Simulation summary

methylated a-SiO2 (SiOCH model) with 2.8 Si-CH3 and 1.4 OH per nm², reaction O-[C4H12NSi]* + Ru(acac)3 → O-Ru(acac)2* + [C4H12NSi]acac (Ru(acac)3 = tris(acetylacetonato)ruthenium) at a full inhibitor layer of bis(dimethylamino)dimethylsilane (bound by SiMe2(NMe2)2 + H* → SiC4H12N* + C2H7N; 0.7 per nm²), 1.45 nm² cell
functional: optB88-vdW//r2SCAN+rVV10
remark: not checked against measurements; one patch of a glass that a learned potential made; the slab may have a lower form
E(adsorbed products) − E(separated reactants): -0.35 eV
ΔE_rxn (separated reactants → separated products): 1.69 eV